Simulation summary

[RPBE on rescaled r2SCAN geometries] added chlorine atom in amorphous Ta50N32O18, in one cell, at the highest saddle of the easiest endless path, with nearby atoms Ta 2.32, Ta 2.43, N 2.53, N 2.54, Ta 2.68, Ta 2.78 Å away, without zero-point energy (remark: not checked against measurements; for H in metallic glasses such barriers are mostly above the measured ones; a learned potential made the glass): E_a,perm (per atom, vs. Cl2 gas) = 2.90 eV